{"compound": "NiO2", "system": "nanosheet, two layers, turned 180°, O over Ni", "method": "LDA", "ionization potential [eV]": 8.2}
{"compound": "Ag2BrI", "system": "nanosheet, two layers, turned 180°, I over a hollow", "method": "HSE06@PBE", "remark": "doubtful", "ionization potential [eV]": 6.8}
{"compound": "SrH2S2", "system": "nanosheet, two layers, parallel, H over S", "method": "LDA", "ionization potential [eV]": 5.2}
{"compound": "GaTeSiAs", "system": "nanosheet", "method": "rev-vdW-DF2", "remark": "doubtful", "ionization potential [eV]": 5.5}
{"compound": "PbAt2", "system": "nanosheet", "method": "r²SCAN+rVV10+SOC", "ionization potential [eV]": 5.4}
{"compound": "GaSe", "system": "nanosheet, two layers, turned 180°, Se over a deeper Se", "method": "PBEsol+D3(BJ)", "ionization potential [eV]": 5.2}
{"compound": "GaInSe2", "system": "nanosheet, two layers, turned 180°, Se over Se", "method": "SCAN", "remark": "doubtful", "ionization potential [eV]": 5.7}
{"compound": "SnMgSi2O6", "system": "nanosheet", "method": "LDA", "remark": "doubtful", "ionization potential [eV]": 5.0}
{"compound": "CrSCl", "system": "nanosheet, two layers, parallel, Cl over Cl", "method": "TM", "remark": "doubtful", "ionization potential [eV]": 6.6}
{"compound": "Sc2Se3", "system": "nanosheet, two layers, parallel, Se over Se", "method": "r²SCAN", "ionization potential [eV]": 6.7}
{"compound": "Bi2Pb2S5", "system": "nanosheet, two layers, turned 180°, S over S", "method": "r²SCAN+rVV10", "ionization potential [eV]": 6.3}
{"compound": "In2SeS", "system": "sheet, two layers, parallel, S over Se", "method": "LDA", "remark": "doubtful", "ionization potential [eV]": 5.9}